DFT results

With hybrid DFT (HSE06), we obtain for Cu on the Si site (CuSi) in beta-carborundum (3C polytype, charge 0, spin 3/2, about Td symmetry, nucleus: Si with 4 C at 1.88 to 1.89 Å, 6.17 Å from the atom with the most spin, mean of 12 alike) an atomic spin population (Voronoi partitioning) of 0.003 electrons, a p contribution to the site's PAW-sphere spin magnetisation of 0.002 electrons and a d-orbital spin population in the atom's PAW sphere of 0.001 electrons.
With hybrid DFT (HSE06), we obtain for Hg on the Sn site (HgSn) in cassiterite (stannic oxide) (charge -1, spin 1/2, about C2h symmetry, nucleus: Sn with 6 O at 2.05 to 2.07 Å, 6.73 Å from the atom with the most spin, mean of 2 alike) an atomic spin population (Voronoi partitioning) of 0.001 electrons, a p contribution to the site's PAW-sphere spin magnetisation of 0.001 electrons and a d-orbital spin population in the atom's PAW sphere of 0.001 electrons.
Calculations on Ta on Hf's site next to Y on Hf's site in monoclinic HfO2 in P21/c (charge -1, spin 1/2, about C1 symmetry, nucleus: Hf with 7 O at 2.04 to 2.24 Å, 3.41 Å from the atom with the most spin) with r2SCAN on HSE06 geometries yield an atomic spin population (Voronoi partitioning) of 0.011 electrons.
With DD-PBE0 on HSE06 geometries, we obtain for a Mn–Cd defect pair (MnGa–CdGa) in GaN (gallium(III) nitride) (charge 0, spin 3/2, about Cs symmetry, nucleus: Cd with 4 N at 2.16 to 2.26 Å, part of the defect, 3.21 Å from the atom with the most spin) an atomic spin population (Voronoi partitioning) of 0.003 electrons.
With DD-PBE0 on HSE06 geometries, we obtain for Si on La's site in hexagonal La2O3 in P-3m1 (charge 0, spin 1/2, about Cs symmetry, nucleus: La with 7 O at 2.33 to 2.84 Å, 3.8 Å from the atom with the most spin) (remark: this charge is never the stable one; probably depends on the cell's size) an atomic spin population (Voronoi partitioning) of 0.115 electrons.
With DD-PBE0 on HSE06 geometries, we obtain for a vacancy–N defect pair (VP–NP) in GaP (gallium(III) phosphide) (charge 0, spin 1/2, about C1 symmetry, nucleus: Ga with 1 N at 2.03 Å and 3 P at 2.38 to 2.40 Å, 3.39 Å from the atom with the most spin) (remark: this charge is never the stable one) an atomic spin population (Voronoi partitioning) of 0.017 electrons.
Calculations on a Zr–C defect pair (ZrSi–CSi) in α-quartz silicon dioxide in P3_221, trigonal (charge -1, spin 1/2, about C1 symmetry, nucleus: Si with 4 O at 1.61 to 1.63 Å, 2.57 Å from the atom with the most spin) with hybrid DFT (HSE06) (remark: a lower, rearranged state exists) yield an atomic spin population (Voronoi partitioning) of 0.001 electrons, a s-orbital spin population in the atom's PAW sphere of 0.001 electrons, a p contribution to the site's PAW-sphere spin magnetisation of 0.001 electrons and a d-orbital spin population in the atom's PAW sphere of 0.001 electrons.
Calculations on a Mg–F defect pair (MgTi–FO) in anatase (titania) (charge 0, spin 1/2, about C2v symmetry, nucleus: F with 1 Mg at 2.08 Å and 2 Ti at 2.08 Å, part of the defect, 4.25 Å from the atom with the most spin) with hybrid DFT (HSE06) (remark: this charge is never the stable one) yield an atomic spin population (Voronoi partitioning) of 0.000 electrons.
Calculations on a Sr–Nb defect pair (SrZr–NbZr) in monoclinic zirconium oxide (charge -2, spin 1/2, about C1 symmetry, nucleus: O with 3 Zr at 2.07 to 2.34 Å and 1 Nb at 2.29 Å, 2.29 Å from the atom with the most spin) with r2SCAN on HSE06 geometries yield an atomic spin population (Voronoi partitioning) of 0.028 electrons.
Calculations on a substitutional Hf atom (HfC) in C (carbon) in Fd-3m, cubic (charge -1, spin 1/2, about D2d symmetry, nucleus: C with 4 C at 1.54 Å, 5.28 Å from the atom with the most spin, mean of 8 alike) with r2SCAN on HSE06 geometries yield an atomic spin population (Voronoi partitioning) of 0.003 electrons.
With hybrid DFT (HSE06), we obtain for Pd on the Si site (PdSi) in zinc-blende SiGe (an ordered alloy, charge +1, spin 1/2, about C3v symmetry, nucleus: Si with 4 Ge at 2.40 Å, 10.02 Å from the atom with the most spin, mean of 3 alike) (remark: sensitive to the k-mesh) an atomic spin population (Voronoi partitioning) of 0.008 electrons and a p contribution to the site's PAW-sphere spin magnetisation of 0.003 electrons.
Calculations on a Si–Ga defect pair (SiHf–GaHf) in HfZrO4 (hafnium zirconate) in Pc, monoclinic (polar orthorhombic phase, Hf and Zr in alternate (001) planes, charge 0, spin 1/2, about C1 symmetry, nucleus: Si with 6 O at 1.74 to 1.91 Å, part of the defect, 1.74 Å from the atom with the most spin) with hybrid DFT (HSE06) (remark: a lower, rearranged state exists) yield an atomic spin population (Voronoi partitioning) of -0.013 electrons, a s-orbital spin population in the atom's PAW sphere of -0.004 electrons, a p contribution to the site's PAW-sphere spin magnetisation of -0.008 electrons and a d-orbital spin population in the atom's PAW sphere of -0.002 electrons.
With r2SCAN on HSE06 geometries, we obtain for a N–N defect pair (NO–NO) in zircon-type hafnium orthosilicate (charge -1, spin 1/2, about C1 symmetry, nucleus: O with 1 Si at 1.62 Å and 2 Hf at 2.18 to 2.23 Å, 2.85 Å from the atom with the most spin) (remark: this charge is never the stable one) an atomic spin population (Voronoi partitioning) of 0.015 electrons.
With r2SCAN on HSE06 geometries, we obtain for Ir on the Zn site (IrZn) in ZnO (zinc(II) oxide) (charge +1, spin 1, about Cs symmetry, nucleus: O with 3 Zn at 1.96 to 2.04 Å and 1 Ir at 2.01 Å, 2.01 Å from the atom with the most spin, mean of 2 alike) an atomic spin population (Voronoi partitioning) of 0.150 electrons.
Calculations on a vacancy–Sn defect pair (VP–SnIn) in InP (indium(III) phosphide) (charge +1, spin 1/2, about Cs symmetry, nucleus: In with 4 P at 2.55 to 2.58 Å, 4.22 Å from the atom with the most spin, mean of 2 alike) with hybrid DFT (HSE06) (remark: this charge is never the stable one) yield an atomic spin population (Voronoi partitioning) of 0.013 electrons, a s-orbital spin population in the atom's PAW sphere of 0.004 electrons, a p contribution to the site's PAW-sphere spin magnetisation of 0.008 electrons and a d-orbital spin population in the atom's PAW sphere of 0.002 electrons.
With hybrid DFT (HSE06), we obtain for a vacancy–P defect pair (VO–PSi) in zircon-type ZrSiO4 (charge 0, spin 1/2, about Cs symmetry, nucleus: Zr with 7 O at 2.12 to 2.28 Å, 3.67 Å from the atom with the most spin) an atomic spin population (Voronoi partitioning) of 0.152 electrons, a s-orbital spin population in the atom's PAW sphere of 0.013 electrons, a p contribution to the site's PAW-sphere spin magnetisation of 0.002 electrons, a d-orbital spin population in the atom's PAW sphere of 0.094 electrons and an atomic f spin population ρf (PAW sphere) of 0.001 electrons.
With PBEsol on HSE06 geometries, we obtain for vanadium (V, which isn't a vacancy) on Si's site in β-Si3N4 in P63/m (charge -2, spin 3/2, about Cs symmetry, nucleus: V with 4 N at 1.98 to 2.00 Å, part of the defect and with the most spin) an atomic spin population (Voronoi partitioning) of 2.296 electrons.
With DD-PBE0 on HSE06 geometries, we obtain for a Se–Ga defect pair (SeSi–GaSi) in Si (elemental silicon) (charge 0, spin 1/2, about C3v symmetry, nucleus: Si with 3 Si at 2.34 Å and 1 Se at 2.49 Å, with the most spin, mean of 3 alike) (remark: probably depends on the cell's size) an atomic spin population (Voronoi partitioning) of 0.103 electrons.
With PBEsol on HSE06 geometries, we obtain for Se on As's site next to a vacancy of Ga in zinc-blende GaAs in F-43m (charge -1, spin 1/2, about Cs symmetry, nucleus: As with 4 Ga at 2.45 to 2.47 Å, 4.15 Å from the atom with the most spin, mean of 2 alike) (remark: probably depends on the cell's size) an atomic spin population (Voronoi partitioning) of 0.025 electrons.
With PBEsol on HSE06 geometries, we obtain for a Li–F defect pair (LiGa–FO) in monoclinic gallia (charge +1, spin 1, on the Ga site with 4 O at a mean 1.84 Å and the O site with 3 Ga at a mean 1.91 Å, about Cs symmetry, nucleus: F with 1 Li at 1.88 Å and 2 Ga at 2.04 Å, part of the defect, 3.02 Å from the atom with the most spin) an atomic spin population (Voronoi partitioning) of 0.002 electrons.
With PBEsol on HSE06 geometries, we obtain for Ti in an interstitial position (Ti(i)) in Ge (germanium) (at the measured lattice, charge +1, spin 3/2, about Td symmetry, nucleus: Ge with 4 Ge at 2.43 to 2.45 Å, 5.0 Å from the atom with the most spin, mean of 4 alike) an atomic spin population (Voronoi partitioning) of 0.011 electrons.
With PBEsol on HSE06 geometries, we obtain for interstitial Ni in α-Al2O3 in R-3c (charge -1, spin 1/2, about C1 symmetry, nucleus: Ni with 3 O at 1.97 to 2.22 Å and 4 Al at 2.18 to 2.28 Å, part of the defect and with the most spin) (remark: this charge is never the stable one) an atomic spin population (Voronoi partitioning) of 0.200 electrons.
Calculations on B on Al's site next to Ga on Al's site in wurtzite AlN in P63mc (charge +1, spin 1/2, about C1 symmetry, nucleus: Al with 4 N at 1.86 to 1.88 Å, 1.88 Å from the atom with the most spin, the higher in isotropic coupling's size of 2 such) with r2SCAN on HSE06 geometries yield an atomic spin population (Voronoi partitioning) of -0.002 electrons.